DFT results

According to r²SCAN, Ni4Mn (space group Immm) has a resistivity times mean free path along worst axis of 13.7 ×10⁻¹⁶ Ω m² and a spin polarisation of current of 61 %. According to r²SCAN, Sr2AuAl7 (space group P4mm) has a resistivity times mean free path along worst axis of 66.0 ×10⁻¹⁶ Ω m². At the r2SCAN+rVV10 level, 3R-niobium(IV) selenide (space group R3m) shows a resistivity times mean free path along worst axis of 162 ×10⁻¹⁶ Ω m² and a spin polarisation of current of 29 %. According to r²SCAN, InNb4B2S (space group P-6m2) has a resistivity times mean free path along worst axis of 23.1 ×10⁻¹⁶ Ω m². At the r²SCAN level, TiRuAs (space group Ima2) shows a resistivity times mean free path along worst axis of 66.3 ×10⁻¹⁶ Ω m² and a spin polarisation of current of -12 %. At the r²SCAN level, ZrHfSi4 (space group Amm2) shows a resistivity times mean free path along worst axis of 40.9 ×10⁻¹⁶ Ω m². At the r²SCAN level, In6CuNiBa2 (space group R-3m) shows a resistivity times mean free path along worst axis of 32.1 ×10⁻¹⁶ Ω m². According to r2SCAN+rVV10, InY4S2 (space group Cmcm) has a resistivity times mean free path along worst axis of 51.4 ×10⁻¹⁶ Ω m². According to r2SCAN+rVV10, La4BiAsTe2 (space group P2/m) has a resistivity times mean free path along worst axis of 27.1 ×10⁻¹⁶ Ω m². According to r²SCAN, Sc2YLa (space group Amm2) has a resistivity times mean free path along worst axis of 46.1 ×10⁻¹⁶ Ω m². At the r²SCAN level, ScZrAs (space group P4/nmm) shows a resistivity times mean free path along worst axis of 34.6 ×10⁻¹⁶ Ω m². At the r²SCAN level, Sn3PtPdRhLa3 (space group P-6) shows a resistivity times mean free path along worst axis of 45.1 ×10⁻¹⁶ Ω m².